compound & symmetry & method & result \\
\hline
Na6Pb3P4S16 & R3m & DFT (r2SCAN) & mean Bader charge (Na) 0.88 e; mean Bader charge (Pb) 1.12 e; mean Bader charge (P) 1.52 e; mean Bader charge (S) -0.92 e \\
Ba2Sr6Ca3 & R-3m & DFT (r2SCAN) & field gradient Vzz (Ba) -4.14 ×10²¹ V/m²; field gradient's asymmetry (Ba) 0.00; quadrupole coupling size (Ba) 23.6 MHz; highest NQR line (Ba) 11.8 MHz \\
LiScOSe & I-4m2 & DFT (r2SCAN) & calculated band gap 1.31 eV \\
CoPd2S2 & Ibam & DFT (r2SCAN) & quadrupole coupling size (S) 5.64 MHz; highest NQR line (S) 2.83 MHz \\
Nb2WZn & P4/mmm & DFT (r2SCAN) & field gradient Vzz (Zn) -0.72 ×10²¹ V/m²; field gradient's asymmetry (Zn) 0.00; quadrupole coupling size (Zn) 2.12 MHz; highest NQR line (Zn) 0.635 MHz \\
SrAu6Al & P4/mmm & DFT (r2SCAN) & interband ε2 (0.5 eV) 85; interband ε2 (0.75 eV) 62; interband ε2 (1 eV) 45; interband ε2 (1.25 eV) 27; interband ε2 (1.5 eV) 17; interband ε2 (2 eV) 9.3 \\
Sc2MnSi & Amm2 & DFT (r2SCAN) & field gradient Vzz (Mn) 4.24 ×10²¹ V/m²; field gradient's asymmetry (Mn) 0.09; quadrupole coupling size (Mn) 33.8 MHz; highest NQR line (Mn) 10.1 MHz; field gradient Vzz (Si) 3.77 ×10²¹ V/m²; field gradient's asymmetry (Si) 0.32 \\
PdBr4Cl & P-1 & hybrid DFT (HSE06) & calculated band gap 1.45 eV \\